DFT results

Formula & Symmetry & Case & Method & Metastable trap level E$_{t}$ − E$_{v}$ (1-/2-) [eV] & Metastable trap level E$_{t}$ − E$_{v}$ (2-/3-) [eV] \\
\hline
monoclinic hafnium(IV) oxide & No. 14 & indium–tin complex (InHf–SnHf) & DFT (r2SCAN) & 4.19 & 3.73 \\